First-principles data

1. Sn on the Si site at the (110) twin boundary in MnP-type NiSi, areal solute density 1.47 atoms/nm²: r2SCAN shortest Sn-Ni distance 2.45 Å, shortest Sn-Si distance 2.76 Å, Bader charge of the Sn solute 0.56 e, expansion normal to the boundary, relative to the clean one 0.10 Å